First-principles data

compound & symmetry & theory & formation energy [eV/atom] \\
\hline
Ca4Pb3Tl & R-3m & r2SCAN meta-GGA & -0.62 \\
ordered ZnTe0.5S0.5 & I-42d & r2SCAN meta-GGA & -0.74 \\
Cu2GeO3 & Amm2 & HSE06 hybrid DFT & -0.95 \\
AuBiTe3 & R3m & r²SCAN+D4 & -0.07 \\
CdO4Sc2 & Cmcm & r2SCAN meta-GGA & -3.06 \\
C2Cr2V & Cmcm & r2SCAN meta-GGA & -0.17 \\
As2Cu & P2_1/c & HSE06 hybrid DFT & -0.04 \\
BeCs4Sb2 & R-3m & r²SCAN+rVV10 & -0.52 \\
Cs2Hg3Se4 & Ibam & r²SCAN+rVV10 & -0.75 \\
Ra2ZrSi2O8 & P4bm & r2SCAN meta-GGA & -3.30 \\
BrIPd & P2_12_12_1 & r2SCAN meta-GGA & -0.35 \\
NbS & P-6m2 & r2SCAN meta-GGA & -1.07 \\
KSr3Ta4O12 & P-6m2 & r2SCAN meta-GGA & -2.96 \\
O9Pa2Th2 & P-3m1 & r2SCAN meta-GGA & -4.00 \\
Ga2O13V4 & C2/m & r²SCAN+U & -2.23 \\
Na3TaSeS3 & R3c & r²SCAN+rVV10 & -1.28 \\